{"formula": "full-Heusler SnTiNi2", "xc": "r²SCAN", "mean Bader charge on nickel atoms [e]": -0.68, "mean Bader charge on titanium atoms [e]": 1.37, "mean Bader charge on tin atoms [e]": -0.02}
{"formula": "Al5IrSc", "sg": "P4/mmm", "xc": "r²SCAN", "real dielectric function ε1(633 nm)": 2.3, "imaginary permittivity ε″ at 633 nm": 21}
{"formula": "Co2AgCs3Br8", "sg": "P-3m1", "xc": "r2SCAN+U+rVV10 shifted to the HSE06 gap", "refractive index at 589 nm (E ⊥ c)": 1.83, "index of refraction for c-polarized light (589 nm)": 1.86}
{"formula": "TaAmSr2O6", "sg": "P21/c", "xc": "r²SCAN", "effective density of states at the valence band edge at 300 K [per cm³]": 1.8e+20, "splitting between the top valence band and the next same-spin band [eV]": 0.00, "depth of the opposite-spin valence-band top below the VBM [eV]": 2.57}
{"formula": "ordered Hf0.25Zr0.75", "sg": "Pmm2", "xc": "r²SCAN", "reflectance dip wavelength [nm]": 740, "dip reflectivity R_dip [%]": 59}
{"formula": "VRbS2", "sg": "C2/c", "xc": "HSE06", "computed E_gap [eV]": 2.00}
{"formula": "Na3RhTi2S6", "sg": "C2/m", "xc": "r²SCAN", "E_f [eV per atom]": -1.35}
{"formula": "SnFeCaF6", "sg": "P42nm", "xc": "r2SCAN+U", "dNN(Fe–F) [Å]": 1.97, "dNN(Sn–F) [Å]": 2.20, "dNN(Ca–F) [Å]": 2.26}